Calculated properties

chalcopyrite AgGaS$_2$ (I$\bar{4}$2d) by TASK => calculated band gap 2.4 eV [measured: band gap = 2.73 eV]
SO$_2$ (Aea2), at 1 GPa by rVV10 => calculated minimum direct band gap 3.025 eV
TaZnAl (P4/nmm) by DFT-HSE06 (remark: doubtful: it includes the strain energy of another functional's geometry) => enthalpy of formation -0.1 eV/atom
Sr$_3$CdC$_4$N$_8$ (R$\bar{3}$m) by DFT-PBEsol => average electron effective mass 0.58 m_e